Computed values

| Compound | Space group | Case | Theory | Remark | Result |
|---|---|---|---|---|---|
| γ-Ca2SiO4 | Pnma | -1% biaxial strain in the (100) plane | PET-OMat-S (machine-learned potential) | - | total energy per atom referenced to zero strain 1.377 meV per atom; avg. in-plane stress (+ = tension) -1.609 GPa |
| SnGeO4 | Cmmm | +2.25% shear strain between [100] and [001] | MACE-MPA-0 (machine-learned potential) | - | total energy per atom referenced to zero strain 2.402 meV per atom; shear stress τ 3.080 GPa |
| cuprite (Cu2O) | - | +2.4% biaxial strain in the (001) plane, other dimensions held | RPBE | - | total energy per atom referenced to zero strain 9.269 meV per atom; avg. in-plane stress (+ = tension) 4.154 GPa |
| Ti8C5 | R-3m | -1.5% biaxial strain in the (0001) plane | GFN1-xTB (tight binding) | - | total energy per atom referenced to zero strain 5.949 meV per atom; avg. in-plane stress (+ = tension) -5.684 GPa |
| Al5Ti3 | Pmmm, orthorhombic | +1% biaxial strain in the (010) plane | EAM (force field) | - | total energy per atom referenced to zero strain 0.714 meV per atom; avg. in-plane stress (+ = tension) 0.663 GPa |
| 413 MAX phase AlTi4N3 | - | -1.6% biaxial strain in the (0001) plane | CHGNet 0.3.0 (machine-learned potential) | - | total energy per atom referenced to zero strain 4.416 meV per atom; avg. in-plane stress (+ = tension) -4.041 GPa |
| trigonal Se | - | -1% uniaxial strain along [0001] | MACE-MPA-0+D3(BJ) (machine-learned potential) | doubtful: it relaxed to a cell whose proportions differ from the given one's by over 8% | total energy per atom referenced to zero strain 0.279 meV per atom; uniaxial stress (+ tensile, − compressive) -0.307 GPa |
| rutile SnO2 | - | +0.75% shear strain between [100] and [001] | PBE+D3(BJ) | - | total energy per atom referenced to zero strain 0.173 meV per atom; shear stress τ 0.577 GPa |
| GaIn4As2Sb3 | R3m, rhombohedral | +3% biaxial strain in the (001) plane | DFT-PBE | - | total energy per atom referenced to zero strain 13.84 meV per atom; avg. in-plane stress (+ = tension) 2.209 GPa |
| Hf2CN | Pmmn, orthorhombic | -2.4% biaxial strain in the (100) plane | PET-MAD-S 1.6 (machine-learned potential) | - | total energy per atom referenced to zero strain 21.76 meV per atom; avg. in-plane stress (+ = tension) -12.43 GPa |
| cubic CsCdCl3 | Pm-3m | +3% biaxial strain in the (001) plane, other dimensions held | PBE+D3 | - | total energy per atom referenced to zero strain 12.74 meV per atom; avg. in-plane stress (+ = tension) 2.100 GPa |
| GaBP2 | P3m1 | +2% biaxial strain in the (0001) plane | DFT (LDA) | - | total energy per atom referenced to zero strain 9.906 meV per atom; avg. in-plane stress (+ = tension) 5.020 GPa |
| SnS2 | I-42d | +2.4% biaxial strain in the (001) plane, other dimensions held | WC | - | total energy per atom referenced to zero strain 1.441 meV per atom; avg. in-plane stress (+ = tension) 0.444 GPa |
| GaCuS2 | P3m1, trigonal | -2% biaxial strain in the (10-10) plane | PET-OMAD-S (machine-learned potential) | - | total energy per atom referenced to zero strain 5.400 meV per atom; avg. in-plane stress (+ = tension) -2.401 GPa |
| marcasite-type RuTe2 | Pnnm, orthorhombic | +3.6% uniaxial strain along [100] | PBE+rVV10L | - | total energy per atom referenced to zero strain 11.49 meV per atom; uniaxial stress (+ tensile, − compressive) 4.467 GPa |
| La3BePS4 | P-43m, cubic | +1% biaxial strain in the (001) plane | PET-OMAD-S (machine-learned potential) | - | total energy per atom referenced to zero strain 1.441 meV per atom; avg. in-plane stress (+ = tension) 0.934 GPa |